Computed values

According to DFT-r2SCAN, BaGeWO6 (P312) has a bulk modulus B0 of 104 GPa. According to DFT-PBEsol, Al2CoY (Cmcm) has a bulk modulus B0 of 95 GPa. According to DFT-r2SCAN, Be5Fe (F-43m) has a bulk modulus B0 of 127 GPa. According to r²SCAN+U, V4CaO6 (C2/c) has a bulk modulus B0 of 177 GPa. At the DFT-r2SCAN level, Y5Ge3 (P63/mcm) shows a bulk modulus B0 of 74 GPa. According to DFT-r2SCAN, MnEuSbF (P4/nmm) has a bulk modulus B0 of 50 GPa. According to DFT-r2SCAN, ScAsTe (Pnma) has a bulk modulus B0 of 74 GPa. At the r²SCAN+rVV10 level, AlZnAsSe (Pmn21) shows a bulk modulus B0 of 71 GPa.